compound; symmetry; functional; result
Na₃O₈PdTl₃; R3̄m; r²SCAN; "nearest-neighbour bond length d(Pd–O) 2.02 Å; nearest-neighbour bond length d(Tl–O) 2.28 Å; nearest-neighbour bond length d(Na–O) 2.42 Å"
IrNi₁₄Pt; Amm2; r²SCAN; "nearest-neighbour spacing d(Ni–Ni) 2.45 Å; nearest-neighbour bond length d(Ni–Ir) 2.50 Å; nearest-neighbour bond length d(Ni–Pt) 2.50 Å"